Simulation summary

| Crystal | Functional | Remark | Result |
|---|---|---|---|
| crystalline TiN on amorphous ZrO2 with 4.5 O/nm² between them | r²SCAN | a learned potential made the glass | workfunction of the detached gate metal 6.409 eV |
| Bi3W gate on Al2O3 | r²SCAN | a learned potential made the glass | workfunction of the detached gate metal 4.016 eV; rigid work of separation 0.186 J/m² |